Calculated properties

compound	system	functional	remark	activation barrier relative to the adsorbed reactants [eV]	TS energy relative to isolated reactants [eV]	energy barrier for the back reaction from the adsorbed product complex [eV]
Ge(111), with one H on each top Ge atom	etch step (*Ge)GeH3 + HF(g) + H2O(g) → *GeH + GeH3F(g) + H2O(g) (HF breaking the last Ge-Ge back bond, with H2O as the proton's relay), 1.25 nm² cell	HSE06-D3(BJ)//r2SCAN+rVV10 with a CCSD(T) cluster correction	r2SCAN+rVV10 missed its lab check on barriers	1.90	1.29	1.59